First-principles data

amorphous 2:3:1 indium-gallium-zinc oxide, O atom (bonded to 2 Ga and 1 Zn; 3.77 Å from the defect) at interstitial H (charge -1; as H on metal; nearest metals Ga at 1.6 Å, Ga at 2.3 Å, Ga at 2.5 Å, Ga at 2.7 Å and Ga at 3.0 Å) by LAK on r²SCAN geometries (remark: such values missed their lab check; a learned potential made the glass; usually not the lowest form at this charge) -> electric quadrupole coupling constant C_Q of the O-17 nucleus 5.59 MHz
amorphous Ga-Zn oxide (Ga:Zn = 5:1), O atom (bonded to 3 Ga at 1.83 to 1.98 Å), defect-free, quenched sample 6 by r²SCAN with semicore states (remark: such values missed their lab check; a learned potential made the glass) -> electric quadrupole coupling constant C_Q of the O-17 nucleus 4.67 MHz
amorphous 2:1:3 indium-gallium-zinc oxide, O atom (bonded to 1 In and 2 Ga; 2.64 Å from the defect) at interstitial H (charge +1; as a hydroxyl; nearest metals Zn at 2.3 Å, Ga at 2.5 Å, Ga at 2.6 Å, In at 2.6 Å and In at 2.9 Å) by LAK on r²SCAN geometries (remark: such values missed their lab check; a learned potential made the glass) -> electric quadrupole coupling constant C_Q of the O-17 nucleus 4.07 MHz
amorphous indium-zinc oxide (5:1 In:Zn), O atom (bonded to 3 In and 1 Zn; 3.91 Å from the defect) at an O vacancy holding one H (charge +1; as H on metal; the missing O was bonded to 4 In; nearest metals In at 2.0 Å, In at 2.4 Å, In at 2.4 Å, In at 2.9 Å and In at 3.4 Å) by HSE06 on r²SCAN geometries (remark: such values missed their lab check; a learned potential made the glass) -> electric quadrupole coupling constant C_Q of the O-17 nucleus 2.51 MHz
amorphous Ga-Zn oxide (Ga:Zn = 1:1), O atom (bonded to 1 Ga and 3 Zn; 3.26 Å from the defect) at interstitial H (charge +1; as a hydroxyl; nearest metals Ga at 2.4 Å, Zn at 2.4 Å, Ga at 3.0 Å, Zn at 3.1 Å and Zn at 3.5 Å) by HSE06 on r²SCAN geometries (remark: such values missed their lab check; a learned potential made the glass; the sign means little, as η is near 1) -> electric quadrupole coupling constant C_Q of the O-17 nucleus -2.78 MHz
amorphous 2:1:2 indium-gallium-zinc oxide, O atom (bonded to 1 In, 1 Ga and 2 Zn; 3.34 Å from the defect) at an O vacancy (charge +2; the missing O was bonded to 2 In and 1 Ga; nearest metals Ga at 2.0 Å, In at 2.2 Å, In at 2.5 Å, Ga at 3.3 Å and Zn at 3.6 Å) by HSE06 on r²SCAN geometries (remark: such values missed their lab check; a learned potential made the glass; includes a lasting rearrangement of the glass) -> electric quadrupole coupling constant C_Q of the O-17 nucleus 2.62 MHz
amorphous indium-zinc oxide (1:5 In:Zn), O atom (bonded to 1 In and 3 Zn; 2.59 Å from the defect) at interstitial H (charge -1; as H on metal; nearest metals Zn at 1.7 Å, In at 1.9 Å, In at 2.8 Å, Zn at 2.8 Å and Zn at 2.9 Å) by HSE06 on r²SCAN geometries (remark: such values missed their lab check; a learned potential made the glass; usually not the lowest form at this charge; the sign means little, as η is near 1) -> electric quadrupole coupling constant C_Q of the O-17 nucleus -3.24 MHz
amorphous 1:3:6 indium-gallium-zinc oxide, O atom (bonded to 4 Zn; 3.22 Å from the defect) at interstitial H (charge -1; as a hydroxyl; nearest metals Zn at 2.4 Å, Ga at 2.4 Å, Zn at 2.5 Å, Zn at 2.6 Å and Ga at 2.6 Å) by HSE06 on r²SCAN geometries (remark: such values missed their lab check; a learned potential made the glass; metals trap two of the electrons, and in HSE06 such forms are almost never as stable as charge +1; includes a lasting rearrangement of the glass; the sign means little, as η is near 1) -> electric quadrupole coupling constant C_Q of the O-17 nucleus -2.39 MHz
amorphous gallium-zinc oxide (1:5 Ga:Zn), O atom (bonded to 2 Ga and 1 Zn; 2.91 Å from the defect) at interstitial H (charge -1; as H on metal; nearest metals Zn at 1.6 Å, Zn at 1.7 Å, Zn at 2.8 Å, Zn at 3.1 Å and Zn at 3.2 Å) by r²SCAN (remark: such values missed their lab check; a learned potential made the glass; usually not the lowest form at this charge; includes a lasting rearrangement of the glass) -> electric quadrupole coupling constant C_Q of the O-17 nucleus 4.93 MHz, asymmetry ηQ of the quadrupole coupling tensor 0.75
amorphous 1:1:2 indium-gallium-zinc oxide, O atom (bonded to 2 Ga and 1 Zn; 2.64 Å from the defect) at interstitial H (charge -1; as a hydroxyl; nearest metals Zn at 2.4 Å, Zn at 2.5 Å, Zn at 2.5 Å, Ga at 2.5 Å and Zn at 2.9 Å) by HSE06 on r²SCAN geometries (remark: such values missed their lab check; a learned potential made the glass; it may ionize in a larger cell; metals trap two of the electrons, and in HSE06 such forms are almost never as stable as charge +1) -> electric quadrupole coupling constant C_Q of the O-17 nucleus 5.55 MHz
amorphous 3:2:1 indium-gallium-zinc oxide, O atom (bonded to 1 In, 1 Ga and 2 Zn at 1.82 to 2.36 Å), no defects, quench #8 by r²SCAN with semicore states (remark: such values missed their lab check; a learned potential made the glass) -> electric quadrupole coupling constant C_Q of the O-17 nucleus -2.89 MHz
amorphous Ga2O3, O atom (bonded to 3 Ga; to 4 Ga without the defect; 2.73 Å from the defect) at an O vacancy (charge 0; the missing O was bonded to 3 Ga; nearest metals Ga at 1.6 Å, Ga at 1.7 Å, Ga at 1.8 Å, Ga at 3.2 Å and Ga at 3.4 Å) by HSE06 on r²SCAN geometries (remark: such values missed their lab check; a learned potential made the glass) -> electric quadrupole coupling constant C_Q of the O-17 nucleus 4.34 MHz
a-InGaZnO4 model prepared by cooling at 3 K/ps, O atom (bonded to 1 In, 1 Ga and 2 Zn; 2.86 Å from the defect) at an O vacancy (charge +2; the missing O was bonded to 3 Ga; nearest metals Ga at 1.6 Å, Ga at 2.1 Å, Ga at 2.7 Å, Ga at 2.7 Å and In at 3.2 Å) by HSE06 on r²SCAN geometries (remark: such values missed their lab check; a learned potential made the glass; includes a lasting rearrangement of the glass) -> electric quadrupole coupling constant C_Q of the O-17 nucleus -2.61 MHz
amorphous In-Ga oxide (In:Ga = 1:2), O atom (bonded to 1 In and 3 Ga; to 1 In and 2 Ga without the defect; 2.50 Å from the defect) at an O vacancy holding one H (charge +1; as H on metal; the missing O was bonded to 3 Ga; nearest metals Ga at 1.7 Å, Ga at 1.9 Å, Ga at 2.2 Å, In at 3.2 Å and Ga at 3.7 Å) by HSE06 on r²SCAN geometries (remark: such values missed their lab check; a learned potential made the glass; includes a lasting rearrangement of the glass) -> electric quadrupole coupling constant C_Q of the O-17 nucleus 2.18 MHz
amorphous gallium-zinc oxide (2:1 Ga:Zn), O atom (bonded to 3 Ga; 3.48 Å from the defect) at an O vacancy holding two H (charge +2; as one H on metal and a hydroxyl; the missing O was bonded to 2 Ga and 1 Zn; nearest metals Zn at 1.7 Å, Ga at 1.8 Å, Ga at 3.1 Å, Ga at 3.3 Å and Ga at 3.3 Å) by r²SCAN (remark: such values missed their lab check; a learned potential made the glass; includes a lasting rearrangement of the glass) -> electric quadrupole coupling constant C_Q of the O-17 nucleus 6.40 MHz, asymmetry ηQ of the quadrupole coupling tensor 0.41
amorphous 3:1:1 indium-gallium-zinc oxide, O atom (bonded to 2 In, 1 Ga and 1 Zn at 1.99 to 2.35 Å), no defects, quench #7 by r²SCAN with semicore states (remark: such values missed their lab check; a learned potential made the glass) -> electric quadrupole coupling constant C_Q of the O-17 nucleus 3.19 MHz
amorphous indium-gallium oxide (1:1 In:Ga), O atom (bonded to 2 In and 1 Ga; 3.10 Å from the defect) at an O vacancy holding one H (charge -1; as H on metal; the missing O was bonded to 2 In and 1 Ga; nearest metals Ga at 1.5 Å, In at 1.8 Å, In at 2.3 Å, Ga at 3.0 Å and Ga at 3.3 Å) by r²SCAN (remark: such values missed their lab check; a learned potential made the glass; it may ionize in a larger cell; metals trap two of the electrons, and in HSE06 such forms are almost never as stable as charge +1) -> electric quadrupole coupling constant C_Q of the O-17 nucleus 5.50 MHz, asymmetry ηQ of the quadrupole coupling tensor 0.24
amorphous 3:1:2 indium-gallium-zinc oxide, O atom (bonded to 3 In and 1 Zn; 3.09 Å from the defect) at interstitial H (charge -1; as H on metal; nearest metals Zn at 1.6 Å, Zn at 1.8 Å, Zn at 3.0 Å, Zn at 3.6 Å and Ga at 3.7 Å) by LAK on r²SCAN geometries (remark: such values missed their lab check; a learned potential made the glass; usually not the lowest form at this charge; includes a lasting rearrangement of the glass) -> electric quadrupole coupling constant C_Q of the O-17 nucleus -2.07 MHz
amorphous 1:3:2 indium-gallium-zinc oxide, O atom (bonded to 2 Ga and 1 Zn; 3.26 Å from the defect) at interstitial H (charge -1; as H on metal; nearest metals Zn at 1.7 Å, Zn at 1.7 Å, Ga at 2.6 Å, Ga at 3.0 Å and Zn at 3.6 Å) by LAK on r²SCAN geometries (remark: such values missed their lab check; a learned potential made the glass; usually not the lowest form at this charge) -> electric quadrupole coupling constant C_Q of the O-17 nucleus -3.61 MHz
amorphous indium-zinc oxide (2:1 In:Zn), O atom (neighbours In at 2.04 Å (which has 5 O), In at 2.10 Å (5 O), In at 2.10 Å (5 O); 3.03 Å from the defect) at an O vacancy (charge +2; the missing O was bonded to 4 In and 1 Zn; nearest metals Zn at 2.3 Å, In at 2.4 Å, In at 2.4 Å, In at 2.5 Å and In at 2.8 Å) by HSE06 on r²SCAN geometries (remark: such values missed their lab check; a learned potential made the glass; includes a lasting rearrangement of the glass) -> electric quadrupole coupling constant C_Q of the O-17 nucleus 4.15 MHz, asymmetry ηQ of the quadrupole coupling tensor 0.33
amorphous In-Ga oxide (In:Ga = 1:5), O atom (bonded to 1 In and 3 Ga at 1.89 to 2.46 Å), defect-free, quenched sample 4 by LAK on r²SCAN geometries (remark: such values missed their lab check; a learned potential made the glass) -> electric quadrupole coupling constant C_Q of the O-17 nucleus -2.03 MHz
amorphous gallium-zinc oxide (1:2 Ga:Zn), O atom (bonded to 2 Ga and 2 Zn; 2.74 Å from the defect) at an O vacancy holding one H (charge +1; as H on metal; the missing O was bonded to 3 Ga; nearest metals Ga at 1.8 Å, Ga at 1.9 Å, Ga at 2.5 Å, Zn at 3.4 Å and Zn at 3.6 Å) by LAK on r²SCAN geometries (remark: such values missed their lab check; a learned potential made the glass; includes a lasting rearrangement of the glass) -> electric quadrupole coupling constant C_Q of the O-17 nucleus -3.21 MHz
amorphous indium-zinc oxide (1:3 In:Zn), O atom (bonded to 2 In and 2 Zn at 1.96 to 2.30 Å), no defects, quench #5 by LAK on r²SCAN geometries (remark: such values missed their lab check; a learned potential made the glass) -> electric quadrupole coupling constant C_Q of the O-17 nucleus -1.82 MHz
amorphous In-Zn oxide (In:Zn = 1:1), O atom (bonded to 1 In and 3 Zn; 2.84 Å from the defect) at interstitial H (charge -1; as a hydroxyl; nearest metals Zn at 2.5 Å, Zn at 2.6 Å, Zn at 2.7 Å, In at 2.9 Å and Zn at 3.2 Å) by LAK on r²SCAN geometries (remark: such values missed their lab check; a learned potential made the glass; it may ionize in a larger cell; metals trap two of the electrons, and in HSE06 such forms are almost never as stable as charge +1; the sign means little, as η is near 1) -> electric quadrupole coupling constant C_Q of the O-17 nucleus 2.68 MHz
amorphous indium-gallium oxide (3:1 In:Ga), O atom (bonded to 3 In; 2.52 Å from the defect) at interstitial H (charge +1; as a hydroxyl; nearest metals In at 2.4 Å, In at 2.6 Å, In at 2.6 Å, In at 2.8 Å and In at 2.9 Å) by r²SCAN (remark: such values missed their lab check; a learned potential made the glass) -> electric quadrupole coupling constant C_Q of the O-17 nucleus 5.31 MHz, asymmetry ηQ of the quadrupole coupling tensor 0.46
amorphous 10:1:1 indium-gallium-zinc oxide, O atom (bonded to 2 In and 1 Ga; 2.68 Å from the defect) at interstitial H (charge -1; as H on metal; nearest metals In at 1.8 Å, Zn at 2.7 Å, In at 2.9 Å, In at 3.3 Å and Ga at 3.3 Å) by r²SCAN (remark: such values missed their lab check; a learned potential made the glass; the structure isn't a minimum in HSE06; usually not the lowest form at this charge) -> electric quadrupole coupling constant C_Q of the O-17 nucleus 3.65 MHz, asymmetry ηQ of the quadrupole coupling tensor 0.65
amorphous 5:1:6 indium-gallium-zinc oxide, O atom (bonded to 1 In and 3 Zn at 1.94 to 2.22 Å), no defects, quench #5 by LAK on r²SCAN geometries (remark: such values missed their lab check; a learned potential made the glass) -> electric quadrupole coupling constant C_Q of the O-17 nucleus 1.33 MHz
amorphous 2:1:1 indium-gallium-zinc oxide, O atom (bonded to 1 In and 2 Ga; 3.30 Å from the defect) at an O vacancy with one H 2.6 Å away (charge -1; as H on metal; the missing O was bonded to 3 In; the metals nearest to the vacant site are In at 1.7 Å, In at 1.8 Å, In at 2.3 Å, In at 3.1 Å and Ga at 3.4 Å) by r²SCAN (remark: such values missed their lab check; a learned potential made the glass; it may ionize in a larger cell; metals trap two of the electrons, and in HSE06 such forms are almost never as stable as charge +1) -> electric quadrupole coupling constant C_Q of the O-17 nucleus 4.50 MHz, asymmetry ηQ of the quadrupole coupling tensor 0.54
amorphous 1:1:4 indium-gallium-zinc oxide, O atom (bonded to 1 In, 1 Ga and 2 Zn; to 1 Ga and 3 Zn without the defect; 2.77 Å from the defect) at interstitial H (charge -1; as H on metal; nearest metals Zn at 1.6 Å, Zn at 1.7 Å, Ga at 3.0 Å, Ga at 3.1 Å and Zn at 3.6 Å) by LAK on r²SCAN geometries (remark: such values missed their lab check; a learned potential made the glass; usually not the lowest form at this charge) -> electric quadrupole coupling constant C_Q of the O-17 nucleus -3.13 MHz
amorphous In-Ga oxide (In:Ga = 2:1), O atom (bonded to 3 In and 1 Ga; 3.09 Å from the defect) at an O vacancy (charge 0; the missing O was bonded to 1 In and 2 Ga; nearest metals Ga at 1.5 Å, In at 2.1 Å, Ga at 2.1 Å, In at 3.0 Å and In at 3.5 Å) by r²SCAN (remark: such values missed their lab check; a learned potential made the glass) -> electric quadrupole coupling constant C_Q of the O-17 nucleus 3.57 MHz, asymmetry ηQ of the quadrupole coupling tensor 0.71
amorphous 1:4:1 indium-gallium-zinc oxide, O atom (bonded to 3 Ga; 2.85 Å from the defect) at an O vacancy (charge 0; the missing O was bonded to 2 Ga and 1 Zn; nearest metals Zn at 1.3 Å, Ga at 1.5 Å, Ga at 2.9 Å, Ga at 3.2 Å and Ga at 3.3 Å) by HSE06 on r²SCAN geometries (remark: such values missed their lab check; a learned potential made the glass) -> electric quadrupole coupling constant C_Q of the O-17 nucleus 6.10 MHz